Computed values

| formula | space group | case | method | result | experimental value |
|---|---|---|---|---|---|
| SrIr2 | Fd-3m | - | DFT (PBEsol) | atomic volume 19 Å3/atom | - |
| AlInN2 | P3m1, trigonal | +1.6% biaxial strain in (0001), no Poisson relaxation | HSE06@PBE | theoretical E_gap 2.0 eV | Al0.5In0.5N (alloy, wurtzite, P63mc): optical gap = 2.56 eV (film, sputtered on sapphire, degenerate n-type 10^20-10^21 cm-3, Burstein-Moss shifted) |